We ran DFT-r2SCAN on samarium oxyfluoride (Pnma) and found that its Sm rms displacement from equilibrium along a, ⟨u_a²⟩^(1/2), at 298 K is 0.071 Å, its r.m.s. amplitude of vibration of samarium parallel to the b axis at 298 K is 0.071 Å, its square root of the c-axis mean-square displacement (MSD) of Sm at 298 K is 0.067 Å, its O rms displacement from equilibrium along a, ⟨u_a²⟩^(1/2), at 298 K is 0.085 Å, its r.m.s. amplitude of vibration of oxygen parallel to the b axis at 298 K is 0.076 Å and its square root of the c-axis mean-square displacement (MSD) of O at 298 K is 0.079 Å.
We ran DFT-r2SCAN on yttrium sulfide (Pnma) and found that its Y rms displacement from equilibrium along a, ⟨u_a²⟩^(1/2), at 298 K is 0.079 Å, its r.m.s. amplitude of vibration of yttrium parallel to the b axis at 298 K is 0.073 Å, its square root of the c-axis mean-square displacement (MSD) of Y at 298 K is 0.089 Å, its S rms displacement from equilibrium along a, ⟨u_a²⟩^(1/2), at 298 K is 0.081 Å, its r.m.s. amplitude of vibration of sulfur parallel to the b axis at 298 K is 0.082 Å and its square root of the c-axis mean-square displacement (MSD) of S at 298 K is 0.085 Å.
We ran DFT-r2SCAN on Rb3AuGe4 (Pmmn) and found that its Rb rms displacement from equilibrium along a, ⟨u_a²⟩^(1/2), at 298 K is 0.182 Å, its r.m.s. amplitude of vibration of rubidium parallel to the b axis at 298 K is 0.225 Å, its square root of the c-axis mean-square displacement (MSD) of Rb at 298 K is 0.181 Å, its Au rms displacement from equilibrium along a, ⟨u_a²⟩^(1/2), at 298 K is 0.156 Å, its r.m.s. amplitude of vibration of gold parallel to the b axis at 298 K is 0.147 Å and its square root of the c-axis mean-square displacement (MSD) of Au at 298 K is 0.109 Å.
We ran DFT-r2SCAN on SrLa2O4 (Pnma) and found that its O rms displacement from equilibrium along a, ⟨u_a²⟩^(1/2), at 298 K is 0.110 Å, its r.m.s. amplitude of vibration of oxygen parallel to the b axis at 298 K is 0.095 Å and its square root of the c-axis mean-square displacement (MSD) of O at 298 K is 0.102 Å.
When lithium metagermanate (Cmc21) is calculated with DFT-r2SCAN, the O rms displacement from equilibrium along a, ⟨u_a²⟩^(1/2), at 298 K is 0.090 Å, the r.m.s. amplitude of vibration of oxygen parallel to the b axis at 298 K is 0.086 Å and the square root of the c-axis mean-square displacement (MSD) of O at 298 K is 0.087 Å.
When magnesium heptaboride (Imma) is calculated with DFT-r2SCAN, the Mg rms displacement from equilibrium along a, ⟨u_a²⟩^(1/2), at 298 K is 0.146 Å, the r.m.s. amplitude of vibration of magnesium parallel to the b axis at 298 K is 0.093 Å, the square root of the c-axis mean-square displacement (MSD) of Mg at 298 K is 0.082 Å, the B rms displacement from equilibrium along a, ⟨u_a²⟩^(1/2), at 298 K is 0.056 Å, the r.m.s. amplitude of vibration of boron parallel to the b axis at 298 K is 0.059 Å and the square root of the c-axis mean-square displacement (MSD) of B at 298 K is 0.057 Å.
When Hf3ZrO8 (I-42m) is calculated with DFT-r2SCAN, the square root of the c-axis mean-square displacement (MSD) of Hf at 298 K is 0.069 Å, the root mean square atomic displacement (Hf, ⊥ c, 298 K) is 0.066 Å, the square root of the c-axis mean-square displacement (MSD) of Zr at 298 K is 0.067 Å, the root mean square atomic displacement (Zr, ⊥ c, 298 K) is 0.066 Å, the square root of the c-axis mean-square displacement (MSD) of O at 298 K is 0.074 Å and the root mean square atomic displacement (O, ⊥ c, 298 K) is 0.089 Å.
When Mg2NiCr3S8 (R-3m) is calculated with DFT-r2SCAN, the square root of the c-axis mean-square displacement (MSD) of Mg at 298 K is 0.093 Å, the root mean square atomic displacement (Mg, ⊥ c, 298 K) is 0.100 Å, the square root of the c-axis mean-square displacement (MSD) of Ni at 298 K is 0.078 Å, the root mean square atomic displacement (Ni, ⊥ c, 298 K) is 0.081 Å, the square root of the c-axis mean-square displacement (MSD) of Cr at 298 K is 0.081 Å and the root mean square atomic displacement (Cr, ⊥ c, 298 K) is 0.083 Å.
We ran DFT-r2SCAN on xenotime-type scandium arsenate and found that its square root of the c-axis mean-square displacement (MSD) of Sc at 298 K is 0.064 Å, its root mean square atomic displacement (Sc, ⊥ c, 298 K) is 0.067 Å, its square root of the c-axis mean-square displacement (MSD) of As at 298 K is 0.050 Å, its root mean square atomic displacement (As, ⊥ c, 298 K) is 0.062 Å, its square root of the c-axis mean-square displacement (MSD) of O at 298 K is 0.074 Å and its root mean square atomic displacement (O, ⊥ c, 298 K) is 0.091 Å.
We ran r2SCAN+rVV10 on Ba2CdS3 (Pnma) and found that its S rms displacement from equilibrium along a, ⟨u_a²⟩^(1/2), at 298 K is 0.103 Å, its r.m.s. amplitude of vibration of sulfur parallel to the b axis at 298 K is 0.102 Å and its square root of the c-axis mean-square displacement (MSD) of S at 298 K is 0.107 Å.
We ran DFT-r2SCAN on PbSb2O6-type calcium metaantimonate (P-31m) and found that its square root of the c-axis mean-square displacement (MSD) of Ca at 298 K is 0.076 Å, its root mean square atomic displacement (Ca, ⊥ c, 298 K) is 0.086 Å, its square root of the c-axis mean-square displacement (MSD) of Sb at 298 K is 0.074 Å, its root mean square atomic displacement (Sb, ⊥ c, 298 K) is 0.058 Å, its square root of the c-axis mean-square displacement (MSD) of O at 298 K is 0.086 Å and its root mean square atomic displacement (O, ⊥ c, 298 K) is 0.080 Å.
We ran r2SCAN+rVV10 on Ba3In2As4 (C2/c) and found that its Ba rms displacement from equilibrium along a, ⟨u_a²⟩^(1/2), at 298 K is 0.114 Å, its r.m.s. amplitude of vibration of barium parallel to the b axis at 298 K is 0.109 Å, its square root of the c-axis mean-square displacement (MSD) of Ba at 298 K is 0.141 Å, its In rms displacement from equilibrium along a, ⟨u_a²⟩^(1/2), at 298 K is 0.105 Å, its r.m.s. amplitude of vibration of indium parallel to the b axis at 298 K is 0.097 Å and its square root of the c-axis mean-square displacement (MSD) of In at 298 K is 0.110 Å.
When MgB12C2 (Imma) is calculated with DFT-r2SCAN, the C rms displacement from equilibrium along a, ⟨u_a²⟩^(1/2), at 298 K is 0.050 Å, the r.m.s. amplitude of vibration of carbon parallel to the b axis at 298 K is 0.054 Å and the square root of the c-axis mean-square displacement (MSD) of C at 298 K is 0.052 Å.
When Ba5Ru2O9(O2) (C2/c) is calculated with DFT-r2SCAN, the Ba rms displacement from equilibrium along a, ⟨u_a²⟩^(1/2), at 298 K is 0.095 Å, the r.m.s. amplitude of vibration of barium parallel to the b axis at 298 K is 0.097 Å, the square root of the c-axis mean-square displacement (MSD) of Ba at 298 K is 0.087 Å, the Ru rms displacement from equilibrium along a, ⟨u_a²⟩^(1/2), at 298 K is 0.068 Å, the r.m.s. amplitude of vibration of ruthenium parallel to the b axis at 298 K is 0.069 Å and the square root of the c-axis mean-square displacement (MSD) of Ru at 298 K is 0.067 Å.
We ran DFT-r2SCAN on Na2MgGeO4 (Pc) and found that its Na rms displacement from equilibrium along a, ⟨u_a²⟩^(1/2), at 298 K is 0.124 Å, its r.m.s. amplitude of vibration of sodium parallel to the b axis at 298 K is 0.116 Å, its square root of the c-axis mean-square displacement (MSD) of Na at 298 K is 0.112 Å, its Mg rms displacement from equilibrium along a, ⟨u_a²⟩^(1/2), at 298 K is 0.090 Å, its r.m.s. amplitude of vibration of magnesium parallel to the b axis at 298 K is 0.085 Å and its square root of the c-axis mean-square displacement (MSD) of Mg at 298 K is 0.086 Å.
When BaIn2O4 (P21/m) is calculated with DFT-r2SCAN, the O rms displacement from equilibrium along a, ⟨u_a²⟩^(1/2), at 298 K is 0.078 Å, the r.m.s. amplitude of vibration of oxygen parallel to the b axis at 298 K is 0.090 Å and the square root of the c-axis mean-square displacement (MSD) of O at 298 K is 0.082 Å.
We ran DFT-r2SCAN on GeNb2O6 (Cc) and found that its Ge rms displacement from equilibrium along a, ⟨u_a²⟩^(1/2), at 298 K is 0.081 Å, its r.m.s. amplitude of vibration of germanium parallel to the b axis at 298 K is 0.079 Å, its square root of the c-axis mean-square displacement (MSD) of Ge at 298 K is 0.096 Å, its Nb rms displacement from equilibrium along a, ⟨u_a²⟩^(1/2), at 298 K is 0.065 Å, its r.m.s. amplitude of vibration of niobium parallel to the b axis at 298 K is 0.065 Å and its square root of the c-axis mean-square displacement (MSD) of Nb at 298 K is 0.062 Å.
When Ba2SiO2S2 (P21/m) is calculated with DFT-r2SCAN, the O rms displacement from equilibrium along a, ⟨u_a²⟩^(1/2), at 298 K is 0.113 Å, the r.m.s. amplitude of vibration of oxygen parallel to the b axis at 298 K is 0.106 Å, the square root of the c-axis mean-square displacement (MSD) of O at 298 K is 0.120 Å, the S rms displacement from equilibrium along a, ⟨u_a²⟩^(1/2), at 298 K is 0.107 Å, the r.m.s. amplitude of vibration of sulfur parallel to the b axis at 298 K is 0.111 Å and the square root of the c-axis mean-square displacement (MSD) of S at 298 K is 0.098 Å.
We ran DFT-r2SCAN on CsH2PO4 (P21) and found that its P rms displacement from equilibrium along a, ⟨u_a²⟩^(1/2), at 298 K is 0.112 Å, its r.m.s. amplitude of vibration of phosphorus parallel to the b axis at 298 K is 0.153 Å, its square root of the c-axis mean-square displacement (MSD) of P at 298 K is 0.157 Å, its O rms displacement from equilibrium along a, ⟨u_a²⟩^(1/2), at 298 K is 0.160 Å, its r.m.s. amplitude of vibration of oxygen parallel to the b axis at 298 K is 0.212 Å and its square root of the c-axis mean-square displacement (MSD) of O at 298 K is 0.191 Å.
When Cu2SiSe2S (Cmc21) is calculated with DFT-r2SCAN, the Se rms displacement from equilibrium along a, ⟨u_a²⟩^(1/2), at 298 K is 0.088 Å, the r.m.s. amplitude of vibration of selenium parallel to the b axis at 298 K is 0.097 Å, the square root of the c-axis mean-square displacement (MSD) of Se at 298 K is 0.096 Å, the S rms displacement from equilibrium along a, ⟨u_a²⟩^(1/2), at 298 K is 0.099 Å, the r.m.s. amplitude of vibration of sulfur parallel to the b axis at 298 K is 0.085 Å and the square root of the c-axis mean-square displacement (MSD) of S at 298 K is 0.084 Å.
We ran r2SCAN+rVV10 on Sr4BiSbO (I4mm) and found that its square root of the c-axis mean-square displacement (MSD) of O at 298 K is 0.154 Å and its root mean square atomic displacement (O, ⊥ c, 298 K) is 0.086 Å.
When MgScGaO4 (Imma) is calculated with DFT-r2SCAN, the Ga rms displacement from equilibrium along a, ⟨u_a²⟩^(1/2), at 298 K is 0.058 Å, the r.m.s. amplitude of vibration of gallium parallel to the b axis at 298 K is 0.061 Å, the square root of the c-axis mean-square displacement (MSD) of Ga at 298 K is 0.060 Å, the O rms displacement from equilibrium along a, ⟨u_a²⟩^(1/2), at 298 K is 0.068 Å, the r.m.s. amplitude of vibration of oxygen parallel to the b axis at 298 K is 0.068 Å and the square root of the c-axis mean-square displacement (MSD) of O at 298 K is 0.068 Å.
We ran r2SCAN+U on stillwellite-(Ce) (CeSiBO5) and found that its square root of the c-axis mean-square displacement (MSD) of O at 298 K is 0.078 Å and its root mean square atomic displacement (O, ⊥ c, 298 K) is 0.085 Å.
We ran DFT-r2SCAN on chalcopyrite GaAlP2 and found that its square root of the c-axis mean-square displacement (MSD) of Ga at 298 K is 0.083 Å, its root mean square atomic displacement (Ga, ⊥ c, 298 K) is 0.084 Å, its square root of the c-axis mean-square displacement (MSD) of Al at 298 K is 0.083 Å, its root mean square atomic displacement (Al, ⊥ c, 298 K) is 0.083 Å, its square root of the c-axis mean-square displacement (MSD) of P at 298 K is 0.078 Å and its root mean square atomic displacement (P, ⊥ c, 298 K) is 0.079 Å.